Within r²SCAN+rVV10, the band of the antisymmetric Hf-Cl stretch of Cl bonded to Hf (one mode per cell) at the reacting site after the step Ga-O-H* + HfCl4 → Ga-O-HfCl3* + HCl (earlier: GaMe3 binds at O-H and loses Me as CH4, then H2O replaces the grafted group's Me with OH, releasing CH4 (twice)) on α-cristobalite SiO2(101) with 4.9 single silanols per nm² (1.6 nm² cell) (remark: the product may have lower forms) is found to have an average bond length for the stretching mode of 2.370 angstrom and a Cartesian interatomic force constant along the bond of 12.0 eV/Å². a near-interface H interstitial at Al2SiO5 on GaN(0001) (5.0 Å into amorphous Al2SiO5 from interface 1, Ga face (0001) of GaN against Al2SiO5, bonded to 1 O at charge +1 and to 1 Si at charge -1) was studied in HSE06 hybrid DFT (remark: one site in one model), where its total spin magnetisation in charge state -1 equals 0.00 μ_B, its d_min of the H atom (bond to Si, q = -1) equals 1.437 angstrom and its IAO charge of the H atom, charge state -1 equals -0.09 e. Within PBEsol ΔSCF on r²SCAN+rVV10 geometries, a surface Cu atom (bonded to 9 Cu, and to Si of the adsorbate; level with the adsorbate-free surface's top heavy atom; Cu-Cu 2.49 to 2.59 Å, Cu-adsorbate Si 2.27 Å; one of 2 alike) beside intact adsorbed SiF2 on clean Cu(111) (at a coverage of 1.14/nm²) (remark: its lab check passed, but had no case like this) is found to have a Cu 2p3/2 binding energy (referenced to the Fermi level, calibrated to one measured line) of 933.19 eV and a ΔBE(Cu 2p3/2) vs. the substrate peak of 0.38 eV. chromium atom replacing aluminum at the Σ3 [1-10](111) symmetric tilt grain boundary in RuAl of CsCl type (Γ = 1/0.62 atoms/nm²) was studied in RPBE (remark: not checked against measurements), where its E_seg at the most stable segregation site, relative to a substitutional site in bulk RuAl (negative if bound) equals 0.03 eV. Within r²SCAN+rVV10, the reaction Ge-H* + GaMe3 → Ge-GaMe2* + CH4 (ligand exchange on a hydrogen-ended surface) on Ge(100)-(2×1):H, one H per surface dimer atom (in-plane supercell area 1.28 nm²) is found to have a transition-state interatomic distance of the H–C bond made in the reaction of 1.58 angstrom, a transition-state interatomic distance of the Ga–Ge bond made in the reaction of 2.75 angstrom, a TS bond length of the Ge–H bond that is cleaved of 1.88 angstrom, a TS bond length of the Ga–C bond that is cleaved of 2.16 angstrom and a lower limit of the transition-state imaginary frequency of 1049 1/cm. Within HSE06 hybrid DFT, interstitial F in ferroelectric LiNbO3 (R3c) (remark: the guest may have taken a host atom's site; this charge state isn't settled) is found to have a distance between F and its nearest neighbor Nb in the +3 charge state of 2.09 angstrom, a distance between F and its nearest neighbor Li in the +2 charge state of 2.12 angstrom and a distance between F and its nearest neighbor Li in the +1 charge state of 2.07 angstrom. layered h-AlN (constrained flat) with 25% Y on the cation sublattice and the dopants successively filling adjacent c-planes (Al36Y12N48 supercell, zero stress) was studied in r²SCAN+rVV10, where its mean Bader charge on Y atoms equals 1.95 e, its mean Bader charge on Al atoms equals 2.48 e and its mean Bader charge on N atoms equals -2.35 e. A surface Co atom (bonded to 9 Co, and to Al of the adsorbate; level with the adsorbate-free surface's top heavy atom; one of 3 alike) beside the adsorbed product of the step AlMe3 → AlMe2* + Me* on clean Co(0001) (at a coverage of 1.19/nm²) was studied in r²SCAN on r²SCAN+rVV10 geometries (remark: the product may have lower forms), where its Bader effective charge of cobalt in the ground state equals -0.33 e, its final-state Bader charge of Co, including the core-hole charge equals -0.35 e, its on-site spin magnetic moment μ_s of Co (ground state, no core hole) equals 1.73 μ_B, its local spin moment of Co in the presence of the core hole equals 0.43 μ_B and its range (max − min) of Co 2p3/2 shifts over like atoms in the initial-state approximation equals 0.09 eV. A surface Pt atom (bonded to 2 H and 9 Pt; 0.1 Å above the adsorbate-free surface's top heavy atom; one of 3 alike) beside reacted trisilylamine (split into H3NSi3 (on Pt) and 6 × H (on Pt)) on clean Pt(111) (at a coverage of 0.94/nm²) was studied in r²SCAN+rVV10 (remark: other products may be lower), where its d(Pt–H) equals 1.72 angstrom, its min. Pt-Pt bond distance equals 2.75 angstrom and its length of the longest platinum–platinum bond equals 2.91 angstrom. SiHF2 adsorbed on Si-terminated HfSi(210) (axes b < c < a) was studied in rev-vdW-DF2, where its minimum adsorbate–surface Si–Hf distance equals 2.69 angstrom, its minimum adsorbate–surface F–Hf distance equals 2.18 angstrom, its longest F–Si bond in the adsorbed species equals 1.79 angstrom and its d(Si–H) in the adsorbate equals 1.50 angstrom. Within RPBE, AlCo (Pm-3m) (stretched along [100] with all other stress components relaxed to a constant 4 GPa hydrostatic pressure, stress and strain in excess of their hydrostatic values) is found to have a σ_true at 15% tensile strain of 14.7 GPa, a σ_true at 17.5% tensile strain of 15.6 GPa, a σ_true at 20% tensile strain of 16.8 GPa, a σ_true at 22.5% tensile strain of 18.2 GPa and a σ_true at 25% tensile strain of 19.9 GPa. An O atom (bonded to 4 In; 2.70 Å from the defect) at an O vacancy holding one H (charge +1; as H on metal; the missing O was bonded to 4 In; nearest metals In at 1.9 Å, In at 2.2 Å, In at 2.2 Å, In at 2.7 Å and In at 3.4 Å) in amorphous In2O3 was studied in HSE06 on r²SCAN geometries (remark: such values missed their lab check; a learned potential made the glass), where its NQCC C_Q for ¹⁷O equals 4.32 MHz. SiH2CH3/CH3-covered tetragonal WSi2(112) (Si-terminated, 4.8 CH3/nm²) (slab cell with a surface area of 1.24 nm²) was studied in rev-vdW-DF2 (remark: the surface itself rearranges), where its minimum adsorbate–surface Si–W distance equals 2.52 angstrom, its nearest-neighbor distance from adsorbate Si to surface Si equals 2.88 angstrom, its minimum adsorbate–surface H–Si distance equals 1.68 angstrom, its d(C–H) in the adsorbate equals 1.10 angstrom, its d(C–Si) in the adsorbate equals 1.91 angstrom and its longest Si–H bond in the adsorbed species equals 1.63 angstrom. Within LAK on r²SCAN geometries, a Ga atom (neighbours O at 1.82, 1.82, 1.85, 2.10 and 2.19 Å; nearest metal Ga at 2.94 Å; 2.52 Å from the defect) at interstitial H (charge +1; as a hydroxyl; nearest metals Ga at 2.5 Å, Ga at 2.5 Å, Ga at 2.6 Å, Ga at 2.8 Å and Ga at 2.8 Å) in amorphous Ga2O3 (remark: such values missed their lab check; a learned potential made the glass) is found to have a nuclear quadrupole coupling constant C_Q of ⁷¹Ga of 29.9 MHz and an asymmetry parameter of the nuclear quadrupole interaction of 0.55. Substitutional Fe on the Ga site at a perfect basal ⟨a⟩ screw dislocation in GaN (P6_3mc) (Burgers vector 1/3⟨11-20⟩, line along ⟨11-20⟩, core structure: shuffle set, in the middle of a six-membered ring, one defect per 12.7 Å of line) was studied in HSE06 on r²SCAN geometries (remark: not checked against measurements), where its equilibrium charge state q at the dislocation core for E_F = E_VBM + E_g/2 equals 0.00 e, its ground-state charge of the defect in bulk material away from the dislocation, E_F at the middle of the band gap equals 0.00 e, its core-site defect level (+1/0) above bulk E_v equals 0.40 eV, its core-site defect level (0/-1) above bulk E_v equals 2.13 eV and its ε(0/-1) − E_VBM in the bulk equals 2.73 eV. a bilayer of boron phosphide on MoSSe (Se-Mo-S from the bottom) in AbA Bc stacking (stacking sequence read from the bottom up, capital letters denote anions, lattice-matched by strain) was studied in HSE06-D3(BJ) on r²SCAN+rVV10 geometries (remark: not checked against measurements), where its electrostatic potential jump from the vacuum below to the vacuum above equals -609.8 mV. A F–Mg defect pair (F(O)–Mg(Al)) in θ-Al2O3 (C2/m) (charge -1, spin 1/2, on the O site with 3 Al at a mean 1.83 Å and the Al site with 6 O at a mean 1.93 Å, about C1 symmetry, nucleus: Al with 6 O at 1.78 to 2.04 Å, 3.23 Å from the atom with the most spin) was studied in HSE06 hybrid DFT (remark: this charge is never the stable one; the isotropic part lacks core polarization), where its smallest-magnitude principal component of A(²⁷Al) equals 72.8 MHz, its ²⁷Al principal hyperfine constant A_ii (middle in magnitude) equals 72.8 MHz and its aluminum-27 A-tensor principal value with the largest magnitude equals 80.9 MHz. subsurface S interstitial at the Si-terminated NiSi2(111) surface (2.0 sulfur atoms per nm², in the most stable of the sites lying 2.58 to 5.16 Å under the surface) was studied in rev-vdW-DF2 (remark: a whole plane shifted sideways, so it may depend on the slab's size), where its largest atomic displacement in the host lattice equals 0.71 angstrom and its elastic energy of the host crystal equals 3.40 eV. An Al atom (bonded to 3 Cl, and to F of the surface) of intact adsorbed AlCl3 on Si(100)-(2×1):F with F–Si–Si–F dimers (at a coverage of 0.85/nm²) was studied in HSE06 ΔSCF on r²SCAN+rVV10 geometries (remark: its lab check passed, but had no case like this; its calibration, in a metal, may not carry over; at best metastable, as a reacted form is lower), where its Al 2p3/2 BE (vs. E_vac of the adsorbate-free surface, one-point calibration to experiment) equals 81.38 eV. Li replacing Hf (Li(Hf)) in t-HfO2 was studied in r2SCAN meta-GGA, where its distance between Li and its nearest neighbor O in the +2 charge state equals 2.01 angstrom, its displacement of Li from the lattice site in charge state +2 equals 0.45 angstrom, its distance between Li and its nearest neighbor O in the +1 charge state equals 1.99 angstrom, its displacement of Li from the lattice site in charge state +1 equals 0.48 angstrom, its distance between Li and its nearest neighbor O in the -1 charge state equals 1.98 angstrom and its displacement of Li from the lattice site in charge state -1 equals 0.36 angstrom. the sublimation Zn4(C5H9O2)4(Et)4(s) → Zn4(C5H9O2)4(Et)4(g) (C5H9O2 has SMILES [O-]CC1CCCO1) (molecular crystal, space group I41/a, 2 formula units per primitive cell) was studied in r²SCAN+rVV10//rev-vdW-DF2 (remark: the same calculation in rev-vdW-DF2 missed its lab check on differences between like compounds), where its static energy of sublimation ΔE_sub, phonons and molecular vibrations excluded equals 194.9 kJ mol⁻¹ and its ΔH_sub(298 K) equals 193.6 kJ mol⁻¹. Ni diffusing interstitially in wurtzite BeO (path: the lowest for long-range travel within one plane, charge 0) was studied in r2SCAN meta-GGA (remark: a rival form or path lies close; not checked against measurements), where its lowest principal value of the migration dipole tensor, P_saddle − ⟨P_ground⟩ with the ground state averaged over its orientations (positive when it dilates the lattice) equals -7.0 eV, its second-largest eigenvalue of the migration dipole tensor P_sad − ⟨P_gs⟩, ground state averaged over its orientations, positive sign for dilation equals -0.8 eV and its largest eigenvalue of ΔP_ij = P_ij(saddle) − ⟨P_ij(ground state)⟩ averaged over orientations (positive for lattice expansion) equals 8.3 eV. Within PBEsol on r²SCAN+rVV10 geometries, a short-circuited TiN(111)/Hf0.5Zr0.5O2(001)/TiN(111) capacitor with a polar Pca2_1 film and Ti-terminated electrodes (abrupt-interface monodomain model, ordered alloy 8 cation planes thick, TiN (rock salt) epitaxially strained to the film, P vs. cubic fluorite, added O coverage of 1/2 per outermost cation at the upper interface, P toward the upper interface) (remark: not checked against measurements; electrons in the film probably pin an interface's barrier; the reference film became distorted at an interface) is found to have a ΔΦ_Bn (top interface, vs. stoichiometric interface) of 0.11 eV. Within HSE06 on r²SCAN geometries, a Ga atom (bonded to 5 O at 1.85 to 2.22 Å) in amorphous GaZnO_x (Ga/Zn = 5/1) (defect-free, melt-quenched sample 5) (remark: such values missed their lab check; a learned potential made the glass) is found to have a nuclear quadrupole coupling constant C_Q of ⁷¹Ga of 23.0 MHz.